Simulation summary

## ScB₂C₂ in I4/mcm
PET-MAD-S 1.6 (machine-learned potential) results
stiffness matrix element C44: 56.52 GPa
νH: 0.255
isotropic aggregate VP: 9.800 km s⁻¹
shear sound speed (polycrystalline): 5.618 km s⁻¹
elastic Debye temperature θD: 889.3 K